DFT results

Cs3K(SO4)Te [Pmc21] by HSE => net magnetization 0.00 Bohr magnetons per atom
triclinic Al2Si2O7 [P-1, #2], point defect H_i by r²SCAN => interstitial hydrogen binding energy -3.75 eV, relaxation volume Ω_rel of an interstitial hydrogen atom 3.6 Å^3, difference in total cell magnetic moment (with minus without one interstitial H atom) 1 μB
rhombohedral WZr15O9N16 [R3, #146] by r²SCAN => crystallographic density D_x 6.12 g/cc, crystal binding energy relative to isolated atoms 7.06 eV per atom
Sr2Si5N8 [Pmn21] by r2SCAN+rVV10 => average volume per atom 12.1 Å^3/atom
monoclinic Hf4Y3N8 [C2/m, #12] by r²SCAN => average volume per atom 13.6 Å^3/atom
orthorhombic SnPdBa2 [Pmmn, #59] by r²SCAN => enthalpy of formation -0.72 eV per atom
rhombohedral Al7Fe9Nb8 [R-3m, #166] by r²SCAN => largest local moment 2.45 μB, J_s 0.00 T, abs(P(E_F)) 0.00 %, energy by which FM order is favored over the best competing order -58.2 meV per magnetic atom
rhombohedral AlNdSrGeO6 [R3, #146] by r²SCAN => average volume per atom 10.8 Å^3/atom
rhombohedral VRbF6 [R-3, #148], ion: F, by: vacancy, directions: 3 by a search for hops corrected in HSE06 (with a learned potential, which alone relaxed some or all structures) (remark: here with no correction for the supercell's size) => HSE06 hybrid-functional 3D percolation barrier for fluorine vacancy hopping 0.26 eV
trigonal Pb2Sc3N2 [P-3m1, #164] by r2SCAN+rVV10 => enthalpy of formation -1.36 eV per atom
Ca2HfTiO6 [P21/c] by r2SCAN+U => crystallographic density D_x 5.59 g/cc, formation energy ΔE_cp relative to the most competing phases 14 meV atom⁻¹
orthorhombic MgBa2Te3 [Pnma, #62], (001) slab by r2SCAN+rVV10 (remark: from the mean of two faces 0.8 eV apart) => VBM depth below vacuum (semi-local functional) 4.84 eV, electron affinity χ from a semilocal functional 2.96 eV
rhombohedral ScZnCuO3 [R3m, #160] by r²SCAN => crystallographic density D_x 4.95 g/cc, formation energy ΔE_cp relative to the most competing phases 11 meV atom⁻¹, crystal binding energy relative to isolated atoms 5.26 eV per atom
rhombohedral Al17P18H3 [R3m, #160] by r²SCAN => clamped-ion permittivity ε_∞ computed with the r2SCAN functional 7.17
monoclinic NbTaO5 [Cc, #9] by HSE => theoretical E_gap 4.36 eV
Ti5CN3 [R3] by r²SCAN => average volume per atom 10.7 Å^3/atom